DFT-r2SCAN gives Cu₂ZrSn (Fm-3m) a shear modulus of 28 GPa and a Young's modulus E of 79 GPa. r2SCAN+U predicts that NdCrTeO6 (P-31c) has a shear modulus of 70 GPa and a Young's modulus E of 182 GPa.